First-principles data

compound, system, method, remark, ¹⁷O NMR quadrupolar coupling parameter C_Q [MHz], EFG asymmetry parameter η
amorphous InGaZnO4 (a-InGaZnO4), "O atom (bonded to 2 Ga and 1 Zn; to 1 In, 1 Ga and 1 Zn without the defect; 2.76 Å from the defect) at interstitial H (charge -1; as a hydroxyl; nearest metals Zn at 2.3 Å, Ga at 2.3 Å, In at 2.6 Å, Ga at 2.7 Å and Ga at 3.2 Å)", r2SCAN meta-GGA, "such values missed their lab check; a learned potential made the glass; it may ionize in a larger cell; metals trap two of the electrons, and in HSE06 such forms are almost never as stable as charge +1; includes a lasting rearrangement of the glass", 4.71, 0.59